{"compound": "interstitial H in amorphous Ga-Zn-O with an Ga/Zn atomic ratio of 1/5", "system": "charge -1, with H bonded to Zn at 1.61 Å, Zn at 1.76 Å, and 2.60 Å from the nearest O", "method": "r2SCAN meta-GGA", "remark": "a learned potential made the glass; this method's wavenumbers just missed their lab check", "highest harmonic vibrational frequency of H [cm⁻¹]": 1732, "Bader charge of the hydrogen atom [e]": -0.42}
{"compound": "interstitial H in amorphous In-W-O with an In/W atomic ratio of 14/1", "system": "charge -1, with H bonded to In at 1.80 Å, In at 2.07 Å, and 2.20 Å from the nearest O", "method": "r2SCAN meta-GGA", "remark": "a learned potential made the glass; this method's wavenumbers just missed their lab check", "highest harmonic vibrational frequency of H [cm⁻¹]": 1539, "Bader charge of the hydrogen atom [e]": -0.38}
{"compound": "interstitial H in amorphous In-Ge-O with an In/Ge atomic ratio of 5/1", "system": "charge -1, with H bonded to Ge at 1.52 Å, and 2.24 Å from the nearest O", "method": "r2SCAN meta-GGA", "remark": "a learned potential made the glass; this method's wavenumbers just missed their lab check", "highest harmonic vibrational frequency of H [cm⁻¹]": 2186, "Bader charge of the hydrogen atom [e]": -0.36}
{"compound": "H_O (one H on an O site) in amorphous In-W-Zn oxide with In:W:Zn = 3:1:2", "system": "charge +1, with H bonded to Zn at 1.66 Å, Zn at 1.68 Å, and 2.48 Å from the nearest O", "method": "r2SCAN meta-GGA", "remark": "a learned potential made the glass; this method's wavenumbers just missed their lab check", "highest harmonic vibrational frequency of H [cm⁻¹]": 1416, "Bader charge of the hydrogen atom [e]": -0.42}
{"compound": "an O vacancy holding one H in amorphous In-Ga-Sn oxide (In:Ga:Sn = 4:1:1)", "system": "charge -1, with H bonded to Ga at 1.64 Å, and 2.53 Å from the nearest O", "method": "r2SCAN meta-GGA", "remark": "a learned potential made the glass; this method's wavenumbers just missed their lab check", "highest harmonic vibrational frequency of H [cm⁻¹]": 1562, "Bader charge of the hydrogen atom [e]": -0.50}
{"compound": "V_O filled by one H in amorphous Sn-Zn-O, Sn:Zn = 1:1", "system": "charge +1, with H bonded to Sn at 1.76 Å, Sn at 2.19 Å, and 2.31 Å from the nearest O", "method": "r2SCAN meta-GGA", "remark": "a learned potential made the glass; this method's wavenumbers just missed their lab check", "highest harmonic vibrational frequency of H [cm⁻¹]": 1711, "Bader charge of the hydrogen atom [e]": -0.42}
{"compound": "H_O (one H on an O site) in amorphous Al-Sn-Zn oxide with Al:Sn:Zn = 1:2:4", "system": "charge +1, with H bonded to Sn at 1.72 Å, Zn at 2.08 Å, and 2.40 Å from the nearest O", "method": "r2SCAN meta-GGA", "remark": "a learned potential made the glass; this method's wavenumbers just missed their lab check", "highest harmonic vibrational frequency of H [cm⁻¹]": 1904, "Bader charge of the hydrogen atom [e]": -0.38}
{"compound": "interstitial H in amorphous In-Mg-O with an In/Mg atomic ratio of 5/1", "system": "charge -1, with H bonded to In at 1.88 Å, In at 1.93 Å, and 2.44 Å from the nearest O", "method": "r2SCAN meta-GGA", "remark": "a learned potential made the glass; this method's wavenumbers just missed their lab check", "highest harmonic vibrational frequency of H [cm⁻¹]": 1442, "Bader charge of the hydrogen atom [e]": -0.44}